Computed values

compound & space group & system & functional & substitution energy [eV] \\
\hline
Al$_2$SiO$_5$ & Pnnm, No. 58 & point defect Ga$_\text{Si}$, 1 of 4 replaced & PBEsol & 5.5 \\